Simulation summary

1. GaAsO4 in C2221: DFT (r2SCAN) shear modulus G 21 GPa, tensile modulus 46 GPa
2. cubic CoFeSb in F-43m, #216: DFT (r2SCAN) shear modulus G 60 GPa, tensile modulus 159 GPa
3. monoclinic Bi2O6SbY in P2/c, #13: r²SCAN+U shear modulus G 29 GPa, tensile modulus 77 GPa
4. tetragonal Mg3Pd13Si2 in P4/mmm, #123: DFT (r2SCAN) shear modulus G 50 GPa, tensile modulus 135 GPa
5. hexagonal GeHf2KTe2 in P63/mmc, #194: r²SCAN+rVV10 shear modulus G 34 GPa, tensile modulus 85 GPa
6. orthorhombic Ba4GeTe2 in Pbam, #55: r²SCAN+rVV10 shear modulus G 13 GPa, tensile modulus 34 GPa
7. tetragonal Cu7IrPd12Pt12 in P4/mmm, #123: DFT (r2SCAN) shear modulus G 69 GPa, tensile modulus 186 GPa
8. Sc2SbSe in R-3m: DFT (r2SCAN) shear modulus G 47 GPa, tensile modulus 118 GPa